Calculated properties

ωB97M-V//ωB97X-D3(BJ) gives gaseous SbOBr2 (name: dibromooxoantimony) (remark: not a one-electron transition, so may not be a spectrum's first strong band) a cation energy change on optimisation from the neutral molecule's geometry (cation isomerises) of -1.51 eV. RPBE on r2SCAN geometries predicts that Ta-site Ge in amorphous Ru50Ta50 (mean over sites) (remark: not checked against measurements; a learned potential made the glass; only 1 site gave a value; sites were chosen for an easy hop of the host's atom) has an impurity–vacancy binding energy with a neighboring V_Ta (positive values mean attraction) of 0.40 eV. rev-vdW-DF2//r2SCAN+rVV10 predicts that initially bare Pt(111), after adsorbing 3.7 Br per nm² (0.80 nm² cell) (remark: r2SCAN+rVV10 missed its lab check on level shifts; r2SCAN+rVV10's magnetism here may be an artefact) has a work function (WF) of 5.10 eV and a work function shift with respect to the unmodified surface of -0.83 eV. HSE06 on r2SCAN geometries predicts that an In atom (bonded to 6 O; 3.77 Å from the defect) at interstitial H (charge +1; as a hydroxyl; nearest metals Zn at 2.4 Å, In at 2.6 Å, In at 2.7 Å, Zn at 2.9 Å and Zn at 3.0 Å) in a-InGaZnO4 (cooling rate 3 K/ps) (remark: such values missed their lab check, which had only other elements; a learned potential made the glass) has a nuclear quadrupole interaction constant C_Q(¹¹⁵In) of -146 MHz. r2SCAN+rVV10 gives (0001)-oriented wurtzite Al0.67Sc0.33N between short-circuited titanium-terminated TiC(111) electrodes (8 cation planes thick, ordered alloy with zigzag chains of the rarer cation, rock-salt TiC strained to fit the film, abrupt single-domain model) (remark: this method missed its lab check; the electrode is strained by up to 7.1%; a band edge is near the Fermi level in r2SCAN+rVV10, so carriers may spill into the film; includes any change in the interface's bonding) a change in electron Schottky barrier height on polarization reversal (P away from minus toward the electrode) of 0.46 eV, a thick-film-scaled ΔΦ_B for electrons (P away from electrode − P toward electrode) of 0.47 eV and an effective interfacial screening length of 0.020 Å. rev-vdW-DF2 predicts that Al(CH3CH(CH2)CH3)2* → Al(CH3CH(CH2)CH3)* + CH3CH(CH2)CH3* on the Al/Co-terminated CoAl(110) surface (remark: this method missed its lab check) has a barrier height from the adsorbed reactant to the transition state of 0.22 eV. r2SCAN+rVV10//rev-vdW-DF2 gives the surface reaction HCHO_ads → CH2_ads + O_ads on single-crystal Ru(10-15) (remark: not checked against measurements) a reaction energy with each species adsorbed separately of -1.07 eV. r2SCAN+rVV10 predicts that Hf(OEt)4 adsorbed on Si0.5Ge0.5(100)-(2×1), with one H on each dimer atom (coverage 0.41 per nm², intact) (remark: one random arrangement of the alloy; at best metastable, as a reacted form is lower in r2SCAN+rVV10) has a substrate deformation energy E_def,sub of 0.02 eV, a deformation energy of the adsorbate of 0.06 eV, an E_int between the deformed adsorbate and surface of -0.79 eV and a nonlocal dispersion contribution to the adsorption energy of -0.56 eV. r2SCAN+rVV10 predicts that a shorted capacitor of tetragonal (P4mm) PbTiO3 (001) between SrO-ended SrRuO3(001) electrodes (17 cation planes thick, ending in TiO2, cubic perovskite SrRuO3 strained to fit the film, abrupt single-domain model, with Sn in place of all the outermost cations at its top interface, polarized away from the top interface) (remark: not checked against measurements) has an out-of-plane strain ε_zz in the middle of the film (vs. bulk at the same in-plane lattice constants) of -3.4 % and a bulk ⟨Δz⟩ (mean out-of-plane polar cation–anion offset) of 0.41 Å. optB88-vdW//rev-vdW-DF2 predicts that the reaction SiOC(CH3)(CHC(CH3)(O))* → acac* + Si* on Si-terminated IrSi(011) (axes b < a < c) (acac: acetylacetonate) (remark: the same calculation in rev-vdW-DF2 missed its lab check) has a barrier height from the adsorbed reactant to the transition state of 1.01 eV. transition-state theory on rev-vdW-DF2//r2SCAN+rVV10 gives MoO2Cl2 adsorbed on a full inhibitor layer of pyridine (bound by pyridine → C5H4N* + H*; 3.8 per nm²) on bare C54-TiSi2(001) (1.57 nm² cell) (remark: not checked against measurements; it binds more strongly between the inhibitors; the adsorbed precursor is ionized, so this holds only at about one per cell; the slab has a lower form; with estimated vibrations) an Arrhenius activation energy of molecular desorption at 400 °C of 0.93 eV, a 250 °C rate constant for desorption as the intact molecule, as log10(k/s⁻¹) of 7.4, a 400 °C rate constant for desorption as the intact molecule, as log10(k/s⁻¹) of 9.5 and a 550 °C rate constant for desorption as the intact molecule, as log10(k/s⁻¹) of 10.7. RPBE//rev-vdW-DF2 gives Mo(NH)(CO)2* → Mo(CO)2* + NH* on the Mo/N-terminated β-Mo2N(001) surface a barrier height from the adsorbed reactant to the transition state of 0.74 eV.